When substitutional Zn on the Ga site in GaAlSbBi in P3m1, #156 ((0001) biaxial strain ε∥ = +0.75% (ordered-cell indexing), 1 of 9 sublattice sites) is calculated with PBE+D3 (remark: doubtful: it includes the strain energy of another functional's geometry), the energy of substitution is 0.38 eV.

We ran DFT-PBEsol on substitutional Zn on the Al site in ordered In0.75Al0.25P in P-42m, #111 ((001)-oriented, in-plane biaxial strain of -2.4%, 1 of 4 sites doped) (remark: doubtful) and found that its energy of substitution is 1.25 eV.

When substitutional In on the Ag site in La2AgCuSi2 in P-6m2, #187 (site fraction 1/4) is calculated with PET-OMat-S (machine-learned potential), the energy of substitution is -0.12 eV.

When substitutional Al on the Mo site in molybdenite (molybdenum disulfide) in P63/mmc, #194 (site fraction 1/8) is calculated with rVV10, the energy of substitution is 2.88 eV.

When substitutional Al on the Zn site (site 3 of 3) in LaYPd5Zn5 in P3m1, #156 (site fraction 1/15) is calculated with PET-MAD-S 1.6 (machine-learned potential), the energy of substitution is -0.18 eV.

We ran DFT-PBE on substitutional Sb on the S site (site 3 of 3) in ordered WS1.5Se0.5 in P-6m2, #187 (site fraction 1/18) (remark: doubtful: it includes the strain energy of another functional's geometry) and found that its energy of substitution is 2.81 eV.

We ran DFT-PBEsol on substitutional H on the O site (site 1 of 3) in ordered Sn0.75Ge0.25O2 in Immm, #71 (site fraction 1/16) and found that its energy of substitution is 4.14 eV.

We ran DFT-PBE on substitutional Ag on the Si site (site 2 of 2) in ordered Ge0.25Si0.75O2 in Cmmm, #65 (site fraction 1/6) and found that its energy of substitution is 10.23 eV.

When substitutional Mg on the Si site in Si4Ge3C in P-43m, #215 (site fraction 1/16) is calculated with AM05 (remark: doubtful: it includes the strain energy of another functional's geometry), the energy of substitution is 0.39 eV.

When substitutional C on the N site (next to 4 In and 2 Sc) in Sc2InN3 in I4/mmm, #139 (site fraction 1/15) is calculated with DFT-PBE, the energy of substitution is 3.17 eV.

When substitutional Si on the Ge site (site 2 of 2) in ordered Hf0.5Zr0.5GeO4 in I-4, #82 (site fraction 1/4) is calculated with SevenNet-l3i5 (machine-learned potential), the energy of substitution is -2.98 eV.

When substitutional In on the Nb site in NbSiC2 in P3m1, #156 (site fraction 1/9) is calculated with SevenNet-l3i5 (machine-learned potential), the energy of substitution is 1.53 eV.

When substitutional Hf on the Zr site in ZrSn2S4Se2 in P3m1, #156 (site fraction 1/4) is calculated with LAK (remark: doubtful: it includes the strain energy of another functional's geometry), the energy of substitution is -0.04 eV.

When substitutional Bi on the Si site (site 5 of 5) in Si5C3Ge2 in Cm, #8 (site fraction 1/15) is calculated with DFT-PBEsol, the energy of substitution is 1.71 eV.

When Br substituting for Se in Li3PSeS3 in Cm (1 in 8) is calculated with PBEsol+D3 (remark: doubtful: it includes the strain energy of another functional's geometry), the energy of substitution is -0.25 eV.

When substitutional Ge on the N site (site 2 of 4) in α-silicon nitride (site fraction 1/16) is calculated with DFT-PBE (remark: doubtful: it includes the strain energy of another functional's geometry), the energy of substitution is 6.74 eV.

We ran PET-MAD-S 1.6 (machine-learned potential) on substitutional Si on the Al site in Heusler TiRu2Al in Fm-3m, #225 (site fraction 1/8) and found that its energy of substitution is -0.66 eV.

When Ga substituting for Si (site 8 of 8) in GeSi2 in Cm (1 in 16) is calculated with DFT-PBEsol, the energy of substitution is 0.55 eV.

When substitutional P on the Si site (next to 4 Ge) in ordered Ge0.4Si0.6 in C2/m, #12 (site fraction 1/18) is calculated with DFT-PBE (remark: doubtful: it includes the strain energy of another functional's geometry), the energy of substitution is 0.36 eV.

We ran SevenNet-0+D3(BJ) (machine-learned potential) on substitutional Cl on the Se site (site 2 of 5) in ordered Hf0.75Zr0.25Se1.25Te0.75 in Pm, #6 (site fraction 1/10) and found that its energy of substitution is -0.63 eV.

When Ga substituting for Al in B2 AlNi in Pm-3m (1 in 16) is calculated with AM05 (remark: doubtful: it includes the strain energy of another functional's geometry), the energy of substitution is 0.46 eV.

When substitutional Al on the Cd site (next to 4 Te) in ordered Zn0.25Cd0.75Se0.5Te0.5 in P3m1, #156 (site fraction 1/12) is calculated with PET-MAD-S 1.6+D3(BJ) (machine-learned potential), the energy of substitution is -0.07 eV.

We ran DFT-r2SCAN on substitutional Ga on the Si site (site 2 of 6) in ordered Si0.5Ge0.5 in Cm, #8 (site fraction 1/18) (remark: doubtful: it includes the strain energy of another functional's geometry) and found that its energy of substitution is 0.39 eV.

When substitutional Ga on the Ge site in GST124 (GeSb2Te4) in R-3m, #166 (site fraction 1/4) is calculated with DFT-PBEsol, the energy of substitution is -0.26 eV.

When substitutional Si on the Ga site (site 2 of 2) in ordered In0.5Ga0.5Se0.75Te0.25 in P3m1, #156 (site fraction 1/8) is calculated with MACE-MPA-0+D3(BJ) (machine-learned potential), the energy of substitution is 0.91 eV.

When substitutional Ta on the Ti site in TiMo7 in Cmmm, #65 (site fraction 1/4) is calculated with DFT-r2SCAN, the energy of substitution is 0.14 eV.

We ran PBE+D3(BJ) on substitutional C on the P site in In3Ga3P2As4 in P2, #3 (site fraction 1/4) and found that its energy of substitution is 3.00 eV.

When substitutional Ga on the Pt site in Ir7Pt in Cmmm, #65 (site fraction 1/4) is calculated with DFT-PBEsol, the energy of substitution is -0.68 eV.

When substitutional Ir on the Ru site in half-Heusler TaRuSb (site fraction 1/8) is calculated with PET-OMat-S (machine-learned potential), the energy of substitution is -0.42 eV.

We ran DFT-PBE on a substitutional Sn impurity in simple cubic germanium (site fraction 1/32) and found that its energy of substitution is 0.20 eV.

We ran DFT-PBE on substitutional Ge on the Sb site in CuPt-ordered InAs0.5Sb0.5 (site fraction 1/7) and found that its energy of substitution is 0.71 eV.

We ran DFT-r2SCAN on substitutional C on the Se site in hafnium silicon selenide (HfSiSe) in P4/nmm, #129 ((001)-oriented, in-plane biaxial strain of -1%, 1 of 16 sites doped) (remark: doubtful) and found that its energy of substitution is 3.50 eV.